Calculated properties

We ran transition-state theory on optB88-vdW//r2SCAN+rVV10 on the reaction O-H* + MoCl5 → O-MoCl4* + HCl at a full inhibitor layer of FC6H4NH2 (bound by FC6H4NH2 + OH* → C6H5NF* + H2O; 3.6 per nm²) on amorphous Al₂O₃ with 7.2 OH/nm² (1.11 nm² supercell, gas pressure 10 Pa) (remark: not checked against measurements; from a constrained structure, not a true saddle; one patch of a glass that a learned potential made; the adsorbed precursor is ionized, so this holds only at about one per cell; the slab has a lower form; with estimated vibrations) and found that its log10 of the forward rate constant from the adsorbed state (s⁻¹) at 400 °C is -1.6.

When the reaction [CH3S]* + Ru(tmm)(CO)3 → [CH3S]Ru(tmm)(CO)2* + CO (Ru(tmm)(CO)3 = tricarbonyl(trimethylenemethane)ruthenium) at a full inhibitor layer of methanethiol (bound by MeSH → CH3S* + ½ H2; 6.1 per nm²), less one molecule per cell, on bare Cu(111) (1.48 nm² cell, gas at 10 Pa) is calculated with transition-state theory on optB88-vdW//r2SCAN+rVV10 (remark: not checked against measurements; an unconfirmed saddle; with estimated vibrations), the log10 of the forward rate constant from the adsorbed state (s⁻¹) at 250 °C is -4.6 and the log10 of the probability of reaction per gas-surface collision at 250 °C is -14.3.

When the reaction Ru(EtCp)2 → Ru(EtCp)* + EtCp* (Ru(EtCp)2 = bis(ethylcyclopentadienyl)ruthenium) at a full inhibitor layer of butanethiol (bound by BuSH → C4H9S* + H*; 4.4 per nm²), less one molecule per cell, on clean NiSi(010) (Pnma setting, b the shortest axis) (1.13 nm² supercell, gas pressure 10 Pa) is calculated with transition-state theory on optB88-vdW//r2SCAN+rVV10 (remark: not checked against measurements; from a constrained structure, not a true saddle; the reference layer relaxed to a lower form; the slab has a lower form; with estimated vibrations), the log10 of the forward rate constant from the adsorbed state (s⁻¹) at 250 °C is -28.4.

We ran transition-state theory on HSE06-D3(BJ)//r2SCAN+rVV10 on the reaction Si-H* + MoO2Cl2 → Si-MoO2Cl* + HCl on H-passivated Si(110) with a single H bonded to every outermost Si atom (1.25 nm² supercell, gas pressure 10 Pa) (remark: r2SCAN+rVV10 missed its lab check on sticking probabilities; a higher saddle may lie on the way; a spin crossing wasn't calculated; an unconfirmed saddle; from a constrained structure, not a true saddle) and found that its log10 of the forward rate constant from the adsorbed state (s⁻¹) at 250 °C is -2.6.

We ran transition-state theory on ωB97M-V//r2SCAN+rVV10 on the reaction Si-H* + Hf(NMe2)4 → Si-NMe2* + HfH(NMe2)3 (Hf(NMe2)4 = tetrakis(dimethylamido)hafnium) on β-phase Si₃N₄ (0001) facet with areal densities [Si-H] = 6.0 nm⁻² and [NH] = 6.0 nm⁻² (1.50 nm² supercell, gas pressure 10 Pa) (remark: r2SCAN+rVV10 missed its lab check on sticking probabilities; with estimated vibrations) and found that its log10 of the forward rate constant from the adsorbed state (s⁻¹) at 250 °C is -2.9.

We ran transition-state theory on rev-vdW-DF2//r2SCAN+rVV10 on the reaction [C4H11Si]* + Ru(tmm)(CO)3 → [C4H11Si]Ru(tmm)(CO)2* + CO (Ru(tmm)(CO)3 = tricarbonyl(trimethylenemethane)ruthenium) at a full inhibitor layer of butylsilane (bound by SiH3(nBu) → SiC4H11* + ½ H2; 5.6 per nm²), less one molecule per cell, on pristine TiN(100) (1.78 nm² supercell, gas pressure 10 Pa) (remark: not checked against measurements; from a constrained structure, not a true saddle; with estimated vibrations) and found that its log10 of the forward rate constant from the adsorbed state (s⁻¹) at 250 °C is -33.8.

When the reaction [C4H9S]* + HfCl4 → Cl* + [C4H9S]HfCl3 at a full inhibitor layer of butanethiol (bound by BuSH → C4H9S* + ½ H2; 6.1 per nm²), less one molecule per cell, on bare Co(0001) slab (1.47 nm² supercell, gas pressure 10 Pa) is calculated with transition-state theory on rev-vdW-DF2//r2SCAN+rVV10 (remark: not checked against measurements; from a constrained structure, not a true saddle; the products lie above the transition state; the top may be a constrained point on the way into the layer; with estimated vibrations), the log10 of the forward rate constant from the adsorbed state (s⁻¹) at 250 °C is 4.9.

When the reaction O-[C3H9Si]* + GaCl3 → O-GaCl2* + [C3H9Si]Cl at a full inhibitor layer of (dimethylamino)trimethylsilane (bound by SiMe3(NMe2) + H* → SiC3H9* + C2H7N; 2.8 per nm²) on amorphous SiO2 with 4.1 OH per nm² (1.45 nm² cell, gas at 10 Pa) is calculated with transition-state theory on ωB97M-V//r2SCAN+rVV10 (remark: not checked against measurements; one patch of a glass that a learned potential made; the slab has a lower form; with estimated vibrations), the log10 of the forward rate constant from the adsorbed state (s⁻¹) at 250 °C is -1.0.

We ran transition-state theory on optB88-vdW//r2SCAN+rVV10 on the reaction [C2H5S]* + Ru(tmm)(CO)3 → [C2H5S]Ru(tmm)(CO)2* + CO (Ru(tmm)(CO)3 = tricarbonyl(trimethylenemethane)ruthenium) at a full inhibitor layer of diethyl sulfide (bound by Et2S → C2H5S* + C2H5*; 2.5 per nm²) on bare Ru(0001) (1.57 nm² cell, gas at 10 Pa) (remark: not checked against measurements; an unconfirmed saddle; with estimated vibrations) and found that its log10 of the forward rate constant from the adsorbed state (s⁻¹) at 250 °C is 1.5.

We ran transition-state theory on optB88-vdW//r2SCAN+rVV10 on the reaction O-[C6H12BO2]* + Hf(NMe2)4 → O-Hf(NMe2)3* + [C6H12BO2]NMe2 (Hf(NMe2)4 = tetrakis(dimethylamido)hafnium) at a full inhibitor layer of pinacolborane (bound by HBpin + H* → BC6H12O2* + H2; 3.3 per nm²) on amorphous HfO2 with 6.7 OH per nm² (1.19 nm² cell, gas at 10 Pa) (remark: not checked against measurements; from a constrained structure, not a true saddle; one patch of a glass that a learned potential made; with estimated vibrations) and found that its log10 of the forward rate constant from the adsorbed state (s⁻¹) at 250 °C is -58.9.

We ran transition-state theory on optB88-vdW//r2SCAN+rVV10 on the reaction O-H* + MoF6 → O-MoF5* + HF (with that O pulled off the surface in the product's settled form) on hydroxylated hexagonal La2O3(0001), with 10.0 OH per nm² (1.20 nm² cell, gas at 10 Pa) (remark: r2SCAN+rVV10 missed its lab check on sticking probabilities; a higher saddle may lie on the way; an unconfirmed saddle; an upper limit; includes a surface proton's move; the slab has a lower form; the surface has many forms, and lower ones may exist) and found that its log10 of the forward rate constant from the adsorbed state (s⁻¹) at 250 °C is -4.6.

We ran transition-state theory on HSE06-D3(BJ)//r2SCAN+rVV10 on the reaction Zr(NMe2)4 → Zr(NMe2)4* (between the inhibitors; Zr(NMe2)4 = tetrakis(dimethylamido)zirconium) at a full inhibitor layer of butanethiol (bound by BuSH + OH* → C4H9S* + H2O; 3.0 per nm²), less one molecule per cell, on hydroxylated m-ZrO₂(1̄11) with 4.5 × 10¹⁴ bridging OH/cm² (1.33 nm² supercell, gas pressure 10 Pa) (remark: not checked against measurements; a lower path may exist; from a constrained structure, not a true saddle; the top may be a constrained point on the way into the layer; with estimated vibrations) and found that its log10 of the forward rate constant from the adsorbed state (s⁻¹) at 250 °C is 7.4.

When the reaction Mo(cht)(CO)3 → C10H7MoO3* + H* (by C-H scission; Mo(cht)(CO)3 = tricarbonyl(cycloheptatriene)molybdenum) at a full inhibitor layer of butylphosphonic acid (bound by BuPO3H2 → PC4H10O3* + ½ H2; 5.4 per nm²) on bare W(110) slab (1.48 nm² supercell, gas pressure 10 Pa) is calculated with transition-state theory on rev-vdW-DF2//r2SCAN+rVV10 (remark: not checked against measurements; a surface atom is drawn up, over an unknown barrier; from a constrained structure, not a true saddle; the inhibitors move aside, over an unknown barrier; with estimated vibrations), the log10 of the forward rate constant from the adsorbed state (s⁻¹) at 250 °C is -83.1.

When the reaction [C4H9O3P]H* + MoCl5 → [C4H9O3P]MoCl4* + HCl at a full inhibitor layer of butylphosphonic acid (bound by BuPO3H2 → PC4H10O3* + ½ H2; 5.2 per nm²), less one molecule per cell, on bare TaN(100) (cubic, distorted) (1.54 nm² supercell, gas pressure 10 Pa) is calculated with transition-state theory on rev-vdW-DF2//r2SCAN+rVV10 (remark: not checked against measurements; a structure isn't fully relaxed; an upper limit; each molecule is taken to wait as the bound ion; from a constrained structure, not a true saddle; the adsorbed precursor is ionized, so this holds only at about one per cell; the ideal slab's distortion is peculiar to this cell; the reference layer relaxed to a lower form; the true top may be higher; with estimated vibrations), the log10 of the forward rate constant from the adsorbed state (s⁻¹) at 400 °C is -9.3.

We ran transition-state theory on ωB97M-V//r2SCAN+rVV10 on the reaction [C5H7O2]* + TiCl4 → Cl* + [C5H7O2]TiCl3* at a full inhibitor layer of acetylacetone (enol) (bound by Hacac + OH* → C5H7O2* + H2O; 2.0 per nm²), less one molecule per cell, on amorphous TiO2 with 4.1 OH per nm² (1.46 nm² cell, gas at 10 Pa) (remark: not checked against measurements; from a constrained structure, not a true saddle; one patch of a glass that a learned potential made; with estimated vibrations) and found that its log10 of the forward rate constant from the adsorbed state (s⁻¹) at 250 °C is 6.5.

When the reaction Ge-H* + MoO2Cl2 → Ge-(MoO2Cl2·H)* on H/Ge(100)-(2×1) at one H per dimer atom (1.28 nm² supercell, gas pressure 10 Pa) is calculated with transition-state theory on rev-vdW-DF2//r2SCAN+rVV10 (remark: this method missed its lab check on sticking probabilities; with estimated vibrations), the log10 of the forward rate constant from the adsorbed state (s⁻¹) at 250 °C is 5.5.